Computed values

## clean Si(001)-2×1, with its top layer of Ge, neutral Te atom on Si's site, 2.36 nm² cell
rev-vdW-DF2//r2SCAN+rVV10 results
remark: r2SCAN+rVV10 missed its lab check; includes a rearrangement of the surface; may include the trapping of the dopant's carrier
segregation energy from the ninth atomic layer to the third atomic layer (under a dimer row) (negative if favourable): -0.75 eV
segregation energy from the ninth atomic layer to the fourth atomic layer (under a dimer row) (negative if favourable): -0.98 eV